DFT results

- NiAs-type TiAs (#194): PET-OMAD-S (machine-learned potential) mean atomic volume 17.0 A^3/atom
- Sc4AlN5 (C2/m): PBE mean atomic volume 11.0 A^3/atom
- InScMn2O6 (P-3m1), -3.6% biaxial strain in the (0001) plane: PET-OMat-S (machine-learned potential) strain energy Es 28.36 meV atom⁻¹, ⟨σ∥⟩ (tension positive) -11.35 GPa
- Fe3Co2Pt7 (P-4m2): r²SCAN net spin moment 1.36 μB per atom